Crystal; Symmetry; Case; Theory; Remark; Surface energy σ [J m-2]
IrPdGe; P4/nmm; (100) surface, 3.8 Å film; WC; doubtful: it includes the strain energy of another functional's geometry; 1.68
(10-10)-oriented Ni2AuCuSn4 surface; P-3m1, #164; 3.5 Å thick; HSE; doubtful: it includes the strain energy of another functional's geometry; 0.90
(001)-oriented PtGaS surface; P21, #4; 8.4 Å thick; rev-vdW-DF2; doubtful: it includes the strain energy of another functional's geometry; 0.83
(10-10)-oriented UPdSn surface; P63/mmc, #194; 17.0 Å thick; r²SCAN; -; 1.27
(100)-oriented Au4Ag5In surface; C2/m, #12; 21.7 Å thick; HSE; doubtful: it includes the strain energy of another functional's geometry; 0.96
(101)-oriented Ag4Sn surface; I4/m, #87; 7.1 Å thick; r²SCAN; -; 0.87
MgTaIr2; P4/mmm; (110) surface, 8.5 Å film; optB86b-vdW; doubtful: it includes the strain energy of another functional's geometry; 2.44
CaPt4Ge2; P42/mnm; (001) surface, 3.9 Å film; r2SCAN+SOC; doubtful: it includes the strain energy of another functional's geometry; 1.29
FePd4; I4/m; (110) surface, 4.3 Å film; r²SCAN; doubtful: it includes the strain energy of another functional's geometry; 1.91
Cd2ZnSeTe2; Cm; (010) surface, 8.8 Å film; Stillinger-Weber (force field); -; 0.68
(11-20)-oriented CoPdNi4 surface; P3m1, #156; 6.3 Å thick; r²SCAN; doubtful: it includes the strain energy of another functional's geometry; 2.08
Ta2AlC; R3m; (11-20) surface, 7.7 Å film; r2SCAN+D3(BJ)-ATM+SOC; doubtful: it includes the strain energy of another functional's geometry; 3.21
(100)-oriented In2GaAlTe4 surface; C2, #5; 17.6 Å thick; GGA-PBEsol; doubtful: the cells may differ in a second way, such as a distortion that only some of them made, so their differences needn't come from the stated change; 0.28
(001)-oriented FePd3Cu surface; Cmcm, #63; 5.8 Å thick; DFT-LDA; doubtful: it includes the strain energy of another functional's geometry; 2.21
ZrNb2C2; Immm; (100) surface, 9.7 Å film; HSE; doubtful: it includes the strain energy of another functional's geometry; 3.34
(001)-oriented Ti7Mn2 surface; C2/m, #12; 17.9 Å thick; SevenNet-0 (machine-learned potential); -; 1.76